We ran r²SCAN on an O atom (bonded to 3 Zn; 3.19 Å from the defect) at an O vacancy holding one H (charge -1; as H on metal; the missing O was bonded to 1 Ga and 3 Zn; nearest metals Zn at 1.9 Å, Zn at 2.0 Å, Ga at 2.1 Å, Zn at 2.7 Å and Ga at 2.8 Å) in amorphous oxide with a metal composition of In:Ga:Zn = 1:3:6 (remark: not checked against measurements; a learned potential made the glass; metals trap two of the electrons, and in HSE06 such forms are almost never as stable as charge +1; without the cell's charged background, about 0.2 eV higher per unit of positive charge; with the core hole its sign may differ) and found that its initial-state contribution to the O 1s binding energy shift from the average over O atoms in the defect-free film is -0.55 eV and its initial-state contribution to the O 1s binding energy shift, referenced to the same atom with no defect present is 0.28 eV.

When the removal of one surface atom as CH4(g) on 4H-SiC(000-1), with one H on each top C atom, after adsorbing 8.1 H per nm² (0.98 nm² cell) is calculated with rev-vdW-DF2//r2SCAN+rVV10 (remark: not checked against measurements; a rebuilt layer, which a real surface needn't reach; an upper bound; on the hexagonally stacked one of this polytype's two terraces), the removal energy at the easiest site found, with any ligands taken from the surface is 0.93 eV.